Simulation summary

Within DD-RSH-CAM, Hf-site Cr in monoclinic HfO$_{2}$ [P2$_{1}$/c, No. 14] is found to have a distance from the Cr atom to its nearest neighbour, O (charge +1) of 1.81 Å, a displacement of the Cr atom from the lattice site (charge +1) of 0.33 Å, a distance from the Cr atom to its nearest neighbour, O (charge 0) of 1.78 Å, a displacement of the Cr atom from the lattice site (charge 0) of 0.27 Å, a distance from the Cr atom to its nearest neighbour, O (charge -1) of 1.91 Å and a displacement of the Cr atom from the lattice site (charge -1) of 0.26 Å.